Computed values

Compound  Space group  System  Method  Remark  Result
Ba3 Se2 Te1  P-3m1  -  SOGGA  -  harmonic mean of the directional hole effective masses 0.469 m_0; Hill shear modulus 20.95 GPa; Young's modulus (Voigt–Reuss–Hill average) 53.05 GPa; c11 64.05 GPa; c12 20.51 GPa
Cl4 Cu1 Ga1  I-4  -  DFT-HSE06  doubtful: two programs disagree under PBEsol  lattice constant a 5.821 Å; lattice constant c 10.04 Å
ordered Si0.125Ge0.875  P-4m2  at 2 gigapascals  GFN1-xTB (tight binding)  doubtful: the gap is so narrow that the bands may be crossed or inverted  calculated energy gap 0.10 eV
Au2 Bi1 In2 Sb1  P-4m2  under biaxial strain of +3% in the (001) plane  PET-OMat-S (machine-learned potential)  -  lowest zone-center optical phonon frequency (negative if imaginary) 37.25 cm^-1
Ca1 Ir1 P1  P-6m2  -  WC  -  E_f -0.91 eV/atom
Ag2ZnIn2Se4S  Cm  -  DFT-PBEsol  -  density 5.595 g cm⁻³; mean distance to the closest neighbouring atom 2.480 Å; lattice constant a 21.51 Å; unit-cell parameter b 4.144 Å; lattice constant c 5.945 Å; conventional unit cell angle β 105.9 °
Ca2MgS3  Cc  -  r²SCAN-L  -  E_f -1.90 eV/atom
ordered KAl0.5Ga0.5S2  C2  -  DFT-r2SCAN  -  mean interatomic distance between aluminum and its 4 nearest neighbouring atoms 2.263 Å; mean interatomic distance between gallium and its 4 nearest neighbouring atoms 2.286 Å